[rev-vdW-DF2] Al/Co-terminated CoAl(110) with adsorbed Co(CO)2: Co–O bond length in the adsorbate = 1.96 angstrom
[rev-vdW-DF2] Co(CO)3(NO) adsorbed on Co(0001) (remark: a ligand is bound by another atom than usual; some starts fell apart, so it may be short-lived): Co–O bond length in the adsorbate = 2.01 angstrom, N–O bond length in the adsorbate = 1.28 angstrom